compound; case; functional; remark; defect-induced band shift in cation layer 1 with respect to the Fermi level [eV]; defect-induced band shift in cation layer 2 with respect to the Fermi level [eV]; defect-induced band shift in cation layer 3 with respect to the Fermi level [eV]; defect-induced band shift in cation layer 4 with respect to the Fermi level [eV]; defect-induced band shift in cation layer 5 with respect to the Fermi level [eV]; defect-induced band shift in cation layer 6 with respect to the Fermi level [eV]
wurtzite-phase Al0.67Sc0.33N (0001) layer between two grounded Ti-terminated TiN (111) contacts; 8 cation planes thick, ordered alloy with zigzag chains of the rarer cation, rock-salt TiN strained to fit the film, abrupt single-domain model, polarized from bottom to top, with one N vacancy in the outermost layer at the bottom interface, one per 55 Å², neutral cell, planes counted from the interface that the polarization points away from; r²SCAN+rVV10; "not checked against measurements; the electrode is strained by up to 5.6%"; 0.09; -0.07; -0.08; -0.05; -0.03; -0.02
a shorted capacitor of polar (Pca21) Hf0.5Zr0.5O2 (001) between Ti-ended TiN(111) electrodes; 8 cation planes thick, ordered alloy, rock-salt TiN strained to fit the film, abrupt single-domain model, polarization counted from cubic fluorite, polarized from bottom to top, with one added O atom in the top electrode, one per 79 Å², neutral cell, planes counted from the interface that the polarization points away from; r²SCAN+rVV10; "not checked against measurements; an electrode reconstructed; the defect may be spread over several sites; the film became distorted at an interface"; -0.01; -0.02; -0.02; -0.02; -0.02; -0.02